DFT (PBEsol) gives Mo2Cr3Fe (R-3m) a lattice constant a of 4.669 Å and a lattice constant c of 11.82 Å.
hybrid DFT (HSE06) predicts that Hf substituting for Ti in geikielite (MgTiO3) (R-3) (25% Hf) has a lattice constant a of 5.111 Å, a lattice constant c of 13.92 Å, a mean distance from the doped site to its 6 nearest neighbours of 2.078 Å and a change in volume per atom of 3.131 %.